First-principles data

harmonic transition-state theory on optB88-vdW//rev-vdW-DF2 gives decomposition of adsorbed HCOOH to adsorbed HCO and adsorbed OH on Mo(110) with 5.3 preadsorbed Br atoms per nm² (A = 1.12 nm²) (remark: the same calculation in rev-vdW-DF2 missed its lab check on clean surfaces' barriers; the layer rearranges into a higher form than its reference, and a lower one may exist) a log10 of the forward rate constant in s⁻¹ (200 °C) of 10.8, a log10 of the forward rate constant in s⁻¹ (300 °C) of 11.2, a log10 of the forward rate constant in s⁻¹ (400 °C) of 11.5 and a log10 of the backward rate constant in s⁻¹ (300 °C, per site at unit coverages) of -1.8.
harmonic transition-state theory on optB88-vdW//rev-vdW-DF2 predicts that Al(Me-amd)(CH3)2* → Al(CH3)2* + Me-amd* on Al/Ir-terminated IrAl(110) (Me-amd: N,N'-dimethylacetamidinate) (remark: the same calculation in rev-vdW-DF2 missed its lab check on barriers) has a log10 of the forward rate constant in s⁻¹ (200 °C) of 12.2, a log10 of the forward rate constant in s⁻¹ (300 °C) of 12.5, a log10 of the forward rate constant in s⁻¹ (400 °C) of 12.7, a log10 of the backward rate constant in s⁻¹ (300 °C, per site at unit coverages) of 13.0 and a log10 of the reaction probability per collision from the gas (300 °C) of 0.0.
harmonic transition-state theory on optB88-vdW//rev-vdW-DF2 predicts that the reaction Al(CH3CH(CH2)CH3)(CH2CHCH2)* → Al(CH3CH(CH2)CH3)* + CH2CHCH2* on Al/Rh-terminated RhAl(110) (remark: the same calculation in rev-vdW-DF2 missed its lab check on barriers) has a log10 of the forward rate constant in s⁻¹ (200 °C) of 9.2, a log10 of the forward rate constant in s⁻¹ (300 °C) of 9.7, a log10 of the forward rate constant in s⁻¹ (400 °C) of 10.0 and a log10 of the backward rate constant in s⁻¹ (300 °C, per site at unit coverages) of 7.3.
harmonic transition-state theory on r2SCAN+rVV10//rev-vdW-DF2 gives the reaction Al(acac)(CH3)2* → Al(acac)(CH3)* + CH3* on Rh(111) (acac: acetylacetonate) (remark: the same calculation in rev-vdW-DF2 missed its lab check on barriers; a bond is so stretched that an adsorbate may be little more than its pieces; the slab's lower magnetic state isn't used) a log10 of the forward rate constant in s⁻¹ (200 °C) of 12.8, a log10 of the forward rate constant in s⁻¹ (300 °C) of 12.8 and a log10 of the forward rate constant in s⁻¹ (400 °C) of 12.8.
harmonic transition-state theory on optB88-vdW//rev-vdW-DF2 gives the reaction Ni(CH2CHCH2)(CH2CHCH)* → Ni(CH2CHCH2)* + CH2CHCH* on Ni-terminated δ-Ni2Si(100) (axes b < a < c) (remark: the same calculation in rev-vdW-DF2 missed its lab check on barriers; the saddle has no imaginary mode on a rigid slab) a log10 of the forward rate constant in s⁻¹ (200 °C) of 8.5, a log10 of the forward rate constant in s⁻¹ (300 °C) of 9.3, a log10 of the forward rate constant in s⁻¹ (400 °C) of 9.8 and a log10 of the backward rate constant in s⁻¹ (300 °C, per site at unit coverages) of 9.5.
harmonic transition-state theory on rev-vdW-DF2 gives the reaction COH* → CO* + H* on Si-terminated NbSi2(10-12) (remark: this method missed its lab check on barriers) a log10 of the forward rate constant in s⁻¹ (200 °C) of 9.9, a log10 of the forward rate constant in s⁻¹ (300 °C) of 10.4, a log10 of the forward rate constant in s⁻¹ (400 °C) of 10.7 and a log10 of the backward rate constant in s⁻¹ (300 °C, per site at unit coverages) of 0.6.
harmonic transition-state theory on rev-vdW-DF2 gives the reaction Ru(PhEt)(chd)* → Ru(chd)* + PhEt* on Ru(10-15) (PhEt: ethylbenzene, chd: 1,3-cyclohexadiene) (remark: this method missed its lab check on barriers; a bond is so stretched that an adsorbate may be little more than its pieces; the barrier may be too low, as DFT didn't follow the whole path) a log10 of the forward rate constant in s⁻¹ (200 °C) of 11.5, a log10 of the forward rate constant in s⁻¹ (300 °C) of 11.8 and a log10 of the forward rate constant in s⁻¹ (400 °C) of 12.0.
harmonic transition-state theory on r2SCAN+rVV10//rev-vdW-DF2 predicts that the reaction Al(C2H5)3Br* → Al(C2H5)2Br* + C2H5* on Al-terminated γ-TiAl(110) (remark: the same calculation in rev-vdW-DF2 missed its lab check on barriers; only an estimate, as no saddle converged; the slab's lower magnetic state isn't used; further bonds break past the saddle) has a log10 of the forward rate constant in s⁻¹ (200 °C) of 7.2, a log10 of the forward rate constant in s⁻¹ (300 °C) of 8.2, a log10 of the forward rate constant in s⁻¹ (400 °C) of 8.9 and a log10 of the backward rate constant in s⁻¹ (300 °C, per site at unit coverages) of 3.6.
harmonic transition-state theory on optB88-vdW//rev-vdW-DF2 predicts that the reaction AlH2(N(CH3)3)* → AlH(N(CH3)3)* + H* on Al/Sc-terminated Al3Sc(111) (remark: the same calculation in rev-vdW-DF2 missed its lab check on barriers) has a log10 of the forward rate constant in s⁻¹ (200 °C) of 8.8, a log10 of the forward rate constant in s⁻¹ (300 °C) of 9.5, a log10 of the forward rate constant in s⁻¹ (400 °C) of 10.0 and a log10 of the backward rate constant in s⁻¹ (300 °C, per site at unit coverages) of 9.6.
harmonic transition-state theory on RPBE//rev-vdW-DF2 predicts that HCO* → CO* + H* on W(110) has a log10 of the forward rate constant in s⁻¹ (200 °C) of 6.4, a log10 of the forward rate constant in s⁻¹ (300 °C) of 7.7, a log10 of the forward rate constant in s⁻¹ (400 °C) of 8.7 and a log10 of the backward rate constant in s⁻¹ (300 °C, per site at unit coverages) of 4.7.
harmonic transition-state theory on r2SCAN+rVV10//rev-vdW-DF2 predicts that the elementary step C2H5* → CH3CH* + H* on the Si-terminated (011) surface of MnP-type RhSi (axes b < a < c) (remark: the same calculation in rev-vdW-DF2 missed its lab check on barriers) has a log10 of the forward rate constant in s⁻¹ (200 °C) of 0.6, a log10 of the forward rate constant in s⁻¹ (300 °C) of 2.6, a log10 of the forward rate constant in s⁻¹ (400 °C) of 4.1 and a log10 of the backward rate constant in s⁻¹ (300 °C, per site at unit coverages) of 8.9.
harmonic transition-state theory on optB88-vdW//rev-vdW-DF2 predicts that the formation of CH3CH(CH3)CH3* and Al* from Al(CH3CH(CH2)CH3)* and H* on the Al/Co-terminated (110) surface of CoAl (remark: the same calculation in rev-vdW-DF2 missed its lab check on barriers) has a log10 of the forward rate constant in s⁻¹ (200 °C, per site at unit coverages) of -7.5, a log10 of the forward rate constant in s⁻¹ (300 °C, per site at unit coverages) of -4.0, a log10 of the forward rate constant in s⁻¹ (400 °C, per site at unit coverages) of -1.5 and a log10 of the backward rate constant in s⁻¹ (300 °C, per site at unit coverages) of 2.7.
harmonic transition-state theory on rev-vdW-DF2 gives SiFI3* -> SiFI2* + I* on IrSi(011) with Si termination, in the b < a < c setting (remark: this method missed its lab check on barriers; no saddle, as the path falls straight to the products) a log10 of the forward rate constant in s⁻¹ (200 °C) of 12.8, a log10 of the forward rate constant in s⁻¹ (300 °C) of 12.7, a log10 of the forward rate constant in s⁻¹ (400 °C) of 12.6, a log10 of the backward rate constant in s⁻¹ (300 °C, per site at unit coverages) of -3.8 and a log10 of the reaction probability per collision from the gas (300 °C) of 0.0.
harmonic transition-state theory on rev-vdW-DF2 predicts that the reaction WCl5* + SiCl3* → WCl4* + SiCl4* on Si-terminated tetragonal WSi2(112) (remark: this method missed its lab check on barriers; the saddle is mainly another motion than the bond's breaking; a reactant or product has no intact minimum; further bonds break past the saddle) has a log10 of the forward rate constant in s⁻¹ (200 °C, per site at unit coverages) of 0.0, a log10 of the forward rate constant in s⁻¹ (300 °C, per site at unit coverages) of 1.9 and a log10 of the forward rate constant in s⁻¹ (400 °C, per site at unit coverages) of 3.3.
harmonic transition-state theory on RPBE//rev-vdW-DF2 gives the reaction Mo(N(CH3)2)* → Mo* + N(CH3)2* on Mo/N-terminated β-Mo2N(001) a log10 of the forward rate constant in s⁻¹ (200 °C) of 3.7, a log10 of the forward rate constant in s⁻¹ (300 °C) of 5.3, a log10 of the forward rate constant in s⁻¹ (400 °C) of 6.4 and a log10 of the backward rate constant in s⁻¹ (300 °C, per site at unit coverages) of 10.4.
harmonic transition-state theory on optB88-vdW//rev-vdW-DF2 predicts that the surface reaction CH3NH2(a) → CH3(a) + NH2(a) on ZrSi2(021) terminated by Si (cell with c < a < b) (remark: the same calculation in rev-vdW-DF2 missed its lab check on barriers) has a log10 of the forward rate constant in s⁻¹ (200 °C) of 0.3, a log10 of the forward rate constant in s⁻¹ (300 °C) of 2.8, a log10 of the forward rate constant in s⁻¹ (400 °C) of 4.6, a log10 of the backward rate constant in s⁻¹ (300 °C, per site at unit coverages) of -13.4 and a log10 of the reaction probability per collision from the gas (300 °C) of -5.0.
harmonic transition-state theory on optB88-vdW//rev-vdW-DF2 predicts that CH3CCHCH* -> CH2CCHCH* + H* on PtSi(011) with Si termination, in the b < a < c setting (remark: the same calculation in rev-vdW-DF2 missed its lab check on barriers) has a log10 of the forward rate constant in s⁻¹ (200 °C) of 2.2, a log10 of the forward rate constant in s⁻¹ (300 °C) of 4.0, a log10 of the forward rate constant in s⁻¹ (400 °C) of 5.3 and a log10 of the backward rate constant in s⁻¹ (300 °C, per site at unit coverages) of 1.5.
harmonic transition-state theory on rev-vdW-DF2 predicts that the reaction Ru(CH3C(O)CC(CH3)O)(acac)(CO)2* → Ru(acac)(CO)2* + CH3C(O)CC(CH3)O* on Al-terminated RuAl(100) (acac: acetylacetonate) (remark: this method missed its lab check on barriers; a bond is so stretched that an adsorbate may be little more than its pieces; the barrier may be too low, as DFT didn't follow the whole path) has a log10 of the forward rate constant in s⁻¹ (200 °C) of 8.3, a log10 of the forward rate constant in s⁻¹ (300 °C) of 9.2 and a log10 of the forward rate constant in s⁻¹ (400 °C) of 9.8.
harmonic transition-state theory on RPBE//rev-vdW-DF2 predicts that the reaction SiHCl3* → SiHCl2* + Cl* on Si-terminated CoSi2(111) (remark: the reactant is unbound in this method, so this means little) has a log10 of the forward rate constant in s⁻¹ (200 °C) of -1.6, a log10 of the forward rate constant in s⁻¹ (300 °C) of 0.8 and a log10 of the forward rate constant in s⁻¹ (400 °C) of 2.5.
harmonic transition-state theory on r2SCAN+rVV10//rev-vdW-DF2 predicts that the dissociation of adsorbed SiICH2CHCH2 into adsorbed SiCH2CHCH2 and I on the Ni/Si-terminated NiSi(111) surface (remark: the same calculation in rev-vdW-DF2 missed its lab check on barriers; the surface itself rearranges; the saddle has no imaginary mode on a rigid slab) has a log10 of the forward rate constant in s⁻¹ (200 °C) of 12.1, a log10 of the forward rate constant in s⁻¹ (300 °C) of 12.2 and a log10 of the forward rate constant in s⁻¹ (400 °C) of 12.2.
harmonic transition-state theory on RPBE//rev-vdW-DF2 predicts that the conversion of Ta(NH3)F* to Ta(NH2)(HF)* on N-terminated ε-TaN(10-11) has a log10 of the forward rate constant in s⁻¹ (200 °C) of -6.4, a log10 of the forward rate constant in s⁻¹ (300 °C) of -2.8, a log10 of the forward rate constant in s⁻¹ (400 °C) of -0.3 and a log10 of the backward rate constant in s⁻¹ (300 °C) of 11.3.
harmonic transition-state theory on r2SCAN+rVV10//rev-vdW-DF2 gives NH3* + O* -> NH2* + OH* on Co/Si-terminated CoSi (100) (remark: the same calculation in rev-vdW-DF2 missed its lab check on barriers; the energy of spin polarization is rev-vdW-DF2's; a lower minimum lies just before the saddle; the slab's lower magnetic state isn't used) a log10 of the forward rate constant in s⁻¹ (200 °C, per site at unit coverages) of 4.3, a log10 of the forward rate constant in s⁻¹ (300 °C, per site at unit coverages) of 5.8 and a log10 of the forward rate constant in s⁻¹ (400 °C, per site at unit coverages) of 6.9.
harmonic transition-state theory on r2SCAN+rVV10//rev-vdW-DF2 gives the reaction (MeCp)* + O* → cyclo[C(CH2)CHCHCHCH]* + OH* on Ir(111) (remark: the same calculation in rev-vdW-DF2 missed its lab check on barriers; the barrier may be too low, as DFT didn't follow the whole path) a log10 of the forward rate constant in s⁻¹ (200 °C, per site at unit coverages) of 2.0, a log10 of the forward rate constant in s⁻¹ (300 °C, per site at unit coverages) of 3.9, a log10 of the forward rate constant in s⁻¹ (400 °C, per site at unit coverages) of 5.2 and a log10 of the backward rate constant in s⁻¹ (300 °C, per site at unit coverages) of 0.9.
harmonic transition-state theory on optB88-vdW//rev-vdW-DF2 gives SiClF(ads) → SiCl(ads) + F(ads) on hexagonal MoSi2(10-11) (Si termination) (remark: the same calculation in rev-vdW-DF2 missed its lab check on barriers) a log10 of the forward rate constant in s⁻¹ (200 °C) of 7.9, a log10 of the forward rate constant in s⁻¹ (300 °C) of 8.6, a log10 of the forward rate constant in s⁻¹ (400 °C) of 9.1 and a log10 of the backward rate constant in s⁻¹ (300 °C, per site at unit coverages) of 8.8.
harmonic transition-state theory on RPBE//rev-vdW-DF2 gives the reaction CH3CNCH3* → CH3NCCH2* + H* on Ru/Si-terminated CsCl-type RuSi(110) a log10 of the forward rate constant in s⁻¹ (200 °C) of -2.0, a log10 of the forward rate constant in s⁻¹ (300 °C) of 0.3, a log10 of the forward rate constant in s⁻¹ (400 °C) of 1.9 and a log10 of the backward rate constant in s⁻¹ (300 °C, per site at unit coverages) of 8.9.
harmonic transition-state theory on RPBE//rev-vdW-DF2 gives the reaction HfI* + H* → Hf* + HI* on Si-terminated HfSi(210) (axes b < c < a) (remark: only an estimate, as no saddle converged) a log10 of the forward rate constant in s⁻¹ (200 °C, per site at unit coverages) of -15.6, a log10 of the forward rate constant in s⁻¹ (300 °C, per site at unit coverages) of -10.5, a log10 of the forward rate constant in s⁻¹ (400 °C, per site at unit coverages) of -7.0 and a log10 of the backward rate constant in s⁻¹ (300 °C, per site at unit coverages) of 8.4.
harmonic transition-state theory on rev-vdW-DF2 predicts that the reaction TiBr4* + Si* → TiBr3* + SiBr* on Si-terminated TiSi(210) (axes b < c < a) (remark: this method missed its lab check on barriers) has a log10 of the forward rate constant in s⁻¹ (200 °C, per site at unit coverages) of 6.0, a log10 of the forward rate constant in s⁻¹ (300 °C, per site at unit coverages) of 7.1, a log10 of the forward rate constant in s⁻¹ (400 °C, per site at unit coverages) of 7.8 and a log10 of the backward rate constant in s⁻¹ (300 °C, per site at unit coverages) of 6.8.
harmonic transition-state theory on rev-vdW-DF2 gives the elementary step Co(cyclo[CCHCHCHCH])(ads) → Co(ads) + cyclo[CCHCHCHCH](ads) on the Co(0001) surface (remark: this method missed its lab check on barriers; the saddle has no imaginary mode on a rigid slab) a log10 of the forward rate constant in s⁻¹ (200 °C) of 4.8, a log10 of the forward rate constant in s⁻¹ (300 °C) of 6.1, a log10 of the forward rate constant in s⁻¹ (400 °C) of 7.1 and a log10 of the backward rate constant in s⁻¹ (300 °C, per site at unit coverages) of 11.1.